Calculated properties

At the rev-vdW-DF2 level, the band of the symmetric Hf-O stretch of OH bonded to Hf (mixed with the motion of the slab's own bonds; one mode per cell) at the reacting site before the step O-H* + O-Hf(OH)3* → (O)2Hf(OH)2* + H2O (earlier: HfCl4 binds at O-H and loses Cl as HCl, then H2O replaces the grafted group's Cl with OH, releasing HCl (three times)) on a-SiO2 surface at a coverage of 4.1 OH/nm² (1.5 nm² surface cell) (remark: not checked against measurements; one small patch, and a learned potential made the glass; less sure, as it couples to atoms that were held) shows an integrated IR absorption intensity per cell, polarised along the surface normal of 21 km/mol.
At the r²SCAN+rVV10//rev-vdW-DF2 level, the reaction MoO2Br2* → MoO2Br* + Br* on Mo(110) precovered with 3.6 C2H5 per nm² (1.12 nm² cell) (remark: the same calculation in rev-vdW-DF2 missed its lab check on clean surfaces' barriers; the layer rearranges into a higher form than its reference, and a lower one may exist; the saddle has no imaginary mode on a rigid slab) shows a forward activation barrier from the adsorbed reactant of 0.45 eV.
According to r2SCAN, an O atom (bonded to 1 In and 2 Ga; to 2 In and 2 Ga without the defect; 3.05 Å from the defect) at an O vacancy (charge 0; the missing O was bonded to 2 In and 2 Zn; nearest metals Zn at 1.8 Å, In at 1.9 Å, Zn at 2.1 Å, In at 2.4 Å and Ga at 3.4 Å) in amorphous 4:2:3 indium-gallium-zinc oxide (remark: not checked against measurements; a learned potential made the glass; with the core hole its sign may differ) has an O 1s binding energy shift without final-state effects, relative to the O average in the defect-free film of -0.09 eV and an O 1s BE shift (initial state only, same atom, defective minus pristine) of -0.20 eV.
At the rev-vdW-DF2 level, a single Ti-for-W substitution in a freestanding 2H-WS2 monolayer strained in plane to ε_xx = ε_yy = −2% (remark: such values missed their lab check) shows a (0/−) CTL above the VBM of 0.63 eV, a (0/−) CTL below the CBM of 1.24 eV, a Fermi-level position of the 0/-1 charge-state transition, with the vacuum level as zero of -5.21 eV, a (−/2−) CTL above the VBM of 1.59 eV, a (−/2−) CTL below the CBM of 0.28 eV and a Fermi-level position of the -1/-2 charge-state transition, with the vacuum level as zero of -4.25 eV.
At the HSE06 on r²SCAN geometries level, a Ga atom (bonded to 5 O at 1.90 to 1.98 Å) in amorphous In-Ga-Zn oxide (In:Ga:Zn = 1:3:6) (defect-free, quenched sample 6) (remark: such values missed their lab check; a learned potential made the glass) shows a ⁷¹Ga quadrupole coupling C_Q (eQV_zz/h) of 7.5 MHz.
According to r2SCAN, an O atom (bonded to 3 In and 1 Zn; 2.96 Å from the defect) at interstitial H (charge -1; as H on metal; nearest metals Zn at 1.8 Å, In at 1.9 Å, Zn at 2.3 Å, Zn at 2.9 Å and In at 3.5 Å) in amorphous In-Zn-O with In:Zn = 2:1 (remark: such values missed their lab check; a learned potential made the glass; usually not the lowest form at this charge) has a ¹⁷O quadrupolar coupling constant C_Q of 3.07 MHz and an electric field gradient asymmetry parameter of 0.70.
At the r2SCAN level, an isolated Sb atom dissolved in sp²-bonded a-BN (charge +1 e, most stable site in each amorphous cell, cell-averaged) (remark: this method missed its lab check; the glass is a bond-switching model; the guest binds to a flaw of the glass in some cells) shows a d_min(Sb–X), X = any neighbouring atom of 2.13 Å.
At the LDA on r²SCAN+rVV10 geometries level, the 10-cation-layer free-standing (110) slab of NaCl-type AlN (Fm-3m) (2×2 in-plane cell, uptake of 2 HF per face per 46 Å²) (remark: not checked against measurements) shows a surface energy γ (mean of both faces, relative to the crystal and free HF at 0 K) of 0.65 J m-2, an energy relative to bulk wurtzite (P63mc) and isolated HF at 0 K of 281.3 meV per cation, an energy of the crystal that it was cut from relative to the bulk wurtzite (P63mc) phase of 188.1 meV per cation and a reaction energy per HF taken up by the bare film (negative if exothermic) of -4.217 eV.
According to PBEsol ΔSCF on r²SCAN+rVV10 geometries, a Cl atom (in AlCl2; bonded to Al) of the adsorbed product of the step O-H* + AlCl3 → O-AlCl2* + HCl on hydroxylated monoclinic HfO2(001) surface (7.6 bridging OH/nm²) (adsorption density 0.95 nm⁻²) (remark: its lab check passed, but had no case like this; the product may have lower forms) has an E_B(Cl 2p3/2) (adsorbate-free surface E_vac = 0, calibrated to one experimental line) of 203.55 eV.
At the r²SCAN-D4//ωB97X-D3(BJ) level, gaseous BMe2Ph (name: dimethyl(phenyl)borane) (remark: not checked against measurements; more diffuse functions might bind the anion more) shows an AEA of 0.25 eV and a negative-ion vertical detachment energy of 0.37 eV.
At the optB88-vdW on rev-vdW-DF2 geometries level, an ordered monolayer of the thiol C4H10S (R-SH → RS* + ½ H2, R = butyl) on clean TiC(100) (coverage 5.36 molecules nm⁻², 1 per surface cell) (remark: this kind of calculation missed its lab check; such changes were mostly too negative; noisy by about 0.05 eV) shows a ΔΦ of -2.10 eV.
At the PBE0-D3(BJ)//ωB97X-D3(BJ) level, the gas-phase dissociative ionization e⁻ + LaH(OiPr)2 → La(OiPr)2 + H⁺ + 2 e⁻ (remark: not checked against measurements) shows a thermochemical reaction threshold ΔE(0 K) of 16.27 eV.
At the HISS + transition-state theory with a kT/h prefactor level, an In dangling bond on an In atom backed by two As and two O, near the interface of Al2O3 with In-terminated InAs(001) (1.0 Å into the InAs from interface 1, the upper cation-terminated (001) face of InAs against Al2O3, total charge +1, reaction: In-H + H on an anion → bare In + H2) (remark: one path at one site in one model; may include a change elsewhere in the stack; not checked against measurements) shows a decadic logarithm of the ZPVE-corrected rate constant of the reverse reaction in s⁻¹ at 125 °C of 1.2 and a decadic logarithm of the ZPVE-corrected rate constant of the reverse reaction in s⁻¹ at 400 °C of 6.2.
At the HSE06 level, interstitial-type O defect near the boundary of non-crystalline Al2O3 on non-crystalline InGa3Zn2O8 (z = 3.6 Å into a-Al2O3 (z = 0 at interface 1), bonding neighbors: q = +1, 1 Al + 1 O, and q = -2, 4 Al) (remark: one site in one model) shows a spin-only total magnetic moment of the supercell, charge state -1 of 1 Bohr magnetons, a d_min of the O atom (bond to Al, q = -1) of 1.827 Å, an IAO charge of the O atom, charge state -1 of -0.56 e and a largest atomic Hirshfeld spin population, on O, charge state -1 of 0.66 Bohr magnetons.
According to HSE06, N_O defect near the interface between amorphous HfO2 and the amorphous InGa3Zn2O8 beneath it (5.5 Å from interface 1 in a-HfO2, coordinated by 4 Hf) (remark: one site in one model; includes a wider rearrangement of the stack; this method missed its lab check; includes rebonding) has a configuration-coordinate difference ΔQ between the +2 and -1 charge states of 21.5 amu^½ Å.
At the HSE06-D3(BJ)//r²SCAN+rVV10 level, the reaction Al(CH3)3(g) → Al(CH3)2* + CH3* (dissociative adsorption; Al(CH3)2 goes to the N atom and CH3 to the In atom) at two top atoms that face each other across a trough (bare In and bare N) on adsorbate-free InN(10-10) (1.61 nm² supercell) (remark: r2SCAN+rVV10 missed its lab check on barriers) shows an activation energy from the adsorbed state of -0.01 eV, a TS energy vs. separated reactants of -2.67 eV, a reverse barrier of 0.01 eV and a max(E_j − E_i) over all states i and later states j of the reaction path of 0.00 eV.
According to r2SCAN, a non-defective O atom near the Si4O5N2/Si(001) interface (0.2 Å into the Si from interface 1, total charge +1, reaction: H in a bond of the channel → H on the interface's O) (remark: one path at one site in one model; an end point may not be fully relaxed; more than one step, with one saddle converged; not checked against measurements) has a reverse barrier of 1.04 eV.
According to r²SCAN+rVV10//rev-vdW-DF2, the elementary step CH3CH(CH3)OH* → CH3C(CH3)OH* + H* on EtCp-covered Ir(111) (1.9 EtCp nm⁻²) (supercell area of 1.61 nm²) (remark: the same calculation in rev-vdW-DF2 missed its lab check on clean surfaces' barriers; it binds differently on the clean surface; the clean surface's cell may differ in width) has an E_TS(covered) − E_TS(clean), both relative to the gas phase of 0.20 eV.
At the r²SCAN+rVV10 level, wz-ZnO:Na,B with 25% Na and 25% B as percentages of all cation sites (cell and ions relaxed to zero stress, single Zn24Na12B12O48 SQS cell) shows an average Bader charge per Zn atom of 1.30 e, an average Bader charge per Na atom of 0.86 e, an average Bader charge per B atom of 2.41 e and an average Bader charge per O atom of -1.47 e.
At the r2SCAN level, N at the Σ7 (111) twist grain boundary in fcc Cu (most stable interstitial site, one solute atom per 1.16 nm²) (remark: this method missed its lab check) shows a solute segregation energy, referenced to an interstitial site in bulk Cu (negative values favour segregation) of -0.66 eV.
According to r²SCAN ΔSCF on r²SCAN+rVV10 geometries, a surface Al atom (bonded to 3 O, and to S of the adsorbate; level with the adsorbate-free surface's top heavy atom) beside reacted EtSH (split into C2H5S (on Al) and H (on O)) on bare a-Al2O3 surface (adsorption density 0.90 nm⁻²) (remark: its lab check passed, but had no case like this; one small patch, and a learned potential made the glass; its calibration, in a metal, may not carry over; other products may be lower) has an E_B(Al 2p3/2) (adsorbate-free surface E_vac = 0, calibrated to one experimental line) of 79.33 eV.
At the HSE06 level, La on Si's site near the interface of amorphous La2O3 on amorphous SiO2 (0.6 Å into the amorphous SiO2 from interface 1, at a site bonded to 4 O) (remark: one site in one model) shows a spin-only total magnetic moment of the supercell, charge state -1 of 0.00 Bohr magnetons, a d_min of the La atom (bond to O, q = -1) of 2.191 Å and an IAO charge of the La atom, charge state -1 of 1.15 e.
According to PBEsol ΔSCF on r²SCAN geometries, substitutional B on the C site neighboring substitutional Cl on the C site in 4H-CSi (4H polytype, charge 0, on the C site with 4 Si at 1.88 to 1.90 Å and the C site with 4 Si at 1.89 Å, atom: B with 4 Si at 1.85 to 1.93 Å, part of the defect) (remark: such values missed their lab check, which had only other elements) has a ΔE_B(B 1s) relative to B_Si (q = -1) of -2.88 eV.
According to HSE06, substitutional Y on the Zr site neighboring substitutional Y on the Zr site in ordered Hf0.5Zr0.5O2 (space group Pc) (polar orthorhombic phase, Hf and Zr in alternate (001) planes, charge -1, spin 1/2, about C1 symmetry, nucleus: Y with 7 O at 2.16 to 2.35 Å, part of the defect, 4.43 Å from the atom with the most spin) (remark: this charge is never the stable one; the isotropic part lacks core polarization) has an isotropic part of the ⁸⁹Y hyperfine tensor of -0.44 MHz and an Y-89 axial HFCC b (A∥ = a_iso + 2b) of -0.14 MHz.
According to transition-state theory on r²SCAN+rVV10, one H2 molecule in La2Si2O7 in non-crystalline form (at one cell's bottleneck, in a ring of 2 La, 3 Si and 5 O atoms, centred 0.85 Å from the nearest atom of the undisturbed glass, closest contact H to O 2.03 Å) (remark: not checked against measurements; a learned potential made the glass; bonds of the glass change; uncertain by an order of magnitude or more; a real film may be far more permeable) has a cell-specific log10 permeability (mol/(m s Pa), dilute gas, T = 25 °C) of -33.0, a cell-specific log10 permeability (mol/(m s Pa), dilute gas, T = 200 °C) of -25.9, a cell-specific log10 permeability (mol/(m s Pa), dilute gas, T = 400 °C) of -22.2 and a cell-specific log10 permeability (mol/(m s Pa), dilute gas, T = 900 °C) of -18.5.
At the LAK on r²SCAN geometries level, an O atom (bonded to 4 In; to 3 In without the defect; 2.92 Å from the defect) at an O vacancy (charge +2; the missing O was bonded to 2 In, 1 Ga and 1 Zn; nearest metals Ga at 2.0 Å, In at 2.1 Å, Zn at 2.2 Å, In at 2.2 Å and In at 3.4 Å) in amorphous 3:2:1 indium-gallium-zinc oxide (remark: such values missed their lab check; a learned potential made the glass) shows a ¹⁷O quadrupolar coupling constant C_Q of -3.34 MHz.
At the PBE0-D3(BJ)//ωB97X-D3(BJ) level, the prereaction complex for gas-phase formation of Mo(OH)4 and HCl from Mo(OH)3Cl and H2O by protonolysis (triplet spin state) (remark: not checked against measurements) shows a ΔH_298 with respect to the isolated reactants of -51.6 kJ mol⁻¹.
At the r2SCAN level, an O atom (bonded to 2 Ga and 1 Zn at 1.80 to 2.13 Å) in amorphous Ga-Zn oxide (Ga:Zn = 5:1) (defect-free, quenched sample 4) (remark: such values missed their lab check; a learned potential made the glass) shows a ¹⁷O quadrupolar coupling constant C_Q of 5.80 MHz and an electric field gradient asymmetry parameter of 0.89.
According to PBE0-D3(BJ) on r²SCAN+rVV10 geometries, the reaction Zn-O + HF → Zn-F + H-O of one molecule with one Zn-O bond in amorphous Zn2SiO4 (at one 2.01 Å bond picked for a low transition state, with the attacked Zn bonded to 4 O, and the leaving O to 1 Si and 3 Zn at angles of 106°, 112° and 113° to the bond) (remark: a learned potential made the glass; the molecule falls apart with no barrier) has a computed E_g(Γ) of the product cell of 5.07 eV.
At the optB88-vdW//rev-vdW-DF2 level, the reaction Mo(NH3)P(PF3)2* → Mo(NH3)(PF3)2* + P* on Mo/N-terminated β-Mo2N(001) (remark: the same calculation in rev-vdW-DF2 missed its lab check; only an estimate, as no saddle converged) shows a forward activation barrier from the adsorbed reactant of 0.22 eV.
At the TASK level, an interstitial O atom near the interface of a Si2N2O layer on Si(001) (on the a-Si2N2O side, 4.4 Å from interface 1, bonds to Si: 2 at charge 0, 3 at charge -2) (remark: one site in one model; includes a wider rearrangement of the stack; not converged with the cell's size; the same calculation in HSE06 missed its lab check) shows an effective correlation energy U (negative for negative-U behavior), charge state -1 of -2.17 eV.
According to HSE06 on r²SCAN geometries, an O atom (bonded to 2 In and 1 Ga; to 3 In and 1 Ga without the defect; 2.80 Å from the defect) at an O vacancy (charge +2; the missing O was bonded to 1 In and 2 Ga; nearest metals Ga at 2.6 Å, In at 2.7 Å, In at 2.9 Å, Ga at 2.9 Å and Ga at 3.5 Å) in amorphous In-Ga-O with In:Ga = 2:1 (remark: such values missed their lab check; a learned potential made the glass; includes a lasting rearrangement of the glass) has a ¹⁷O quadrupolar coupling constant C_Q of 5.22 MHz.